| compound | symmetry | functional | result |
|---|---|---|---|
| AgBS2 | P2_1, monoclinic | DFT-r2SCAN | Ag-projected mean phonon frequency 67 cm-1; B-projected mean phonon frequency 607 cm-1; S-projected mean phonon frequency 271 cm-1 |
| wolframite indium tantalate | P2/c, monoclinic | DFT-r2SCAN | In-projected mean phonon frequency 174 cm-1; Ta-projected mean phonon frequency 181 cm-1; O-projected mean phonon frequency 460 cm-1 |
| YBS3 | P2_1/c, monoclinic | DFT-r2SCAN | Y-projected mean phonon frequency 132 cm-1; B-projected mean phonon frequency 630 cm-1; S-projected mean phonon frequency 259 cm-1 |
| MnPt4 | I4/m, tetragonal | DFT-r2SCAN | Mn-projected mean phonon frequency 182 cm-1; Pt-projected mean phonon frequency 113 cm-1 |
| Ca2HfVO6 | P2_1/c, monoclinic | r²SCAN+U | Ca-projected mean phonon frequency 206 cm-1; Hf-projected mean phonon frequency 162 cm-1; V-projected mean phonon frequency 314 cm-1; O-projected mean phonon frequency 412 cm-1 |
| CoSc2IrO8 | Cmmm, orthorhombic | r²SCAN+U | average phonon frequency 363 cm-1; Debye temp. (from avg. phonon frequency) 696 K; largest phonon band gap 0 cm-1; zero-point vibrational energy 67.4 meV atom⁻¹; specific heat cv at 298 K 0.487 J/g·K |
| GeV4Te4S4 | F-43m, cubic | DFT-r2SCAN | Ge-projected mean phonon frequency 190 cm-1; V-projected mean phonon frequency 214 cm-1; Te-projected mean phonon frequency 113 cm-1; S-projected mean phonon frequency 252 cm-1 |
| MgCuAl2 | Cmcm, orthorhombic | DFT-r2SCAN | Mg-projected mean phonon frequency 195 cm-1; Cu-projected mean phonon frequency 165 cm-1; Al-projected mean phonon frequency 250 cm-1 |
| AgPdF6 | P-1, triclinic | DFT-r2SCAN | Ag-projected mean phonon frequency 143 cm-1; Pd-projected mean phonon frequency 270 cm-1; F-projected mean phonon frequency 307 cm-1 |
| Ba4OI6 | P63mc | r²SCAN+rVV10 | Ba-projected mean phonon frequency 83 cm-1; O-projected mean phonon frequency 287 cm-1; I-projected mean phonon frequency 69 cm-1 |
| Ag6MgF12 | R-3, rhombohedral | DFT-r2SCAN | Ag-projected mean phonon frequency 120 cm-1; Mg-projected mean phonon frequency 329 cm-1; F-projected mean phonon frequency 226 cm-1 |
| Pt3Ga7 | Im-3m, cubic | DFT-r2SCAN | Pt-projected mean phonon frequency 114 cm-1; Ga-projected mean phonon frequency 143 cm-1 |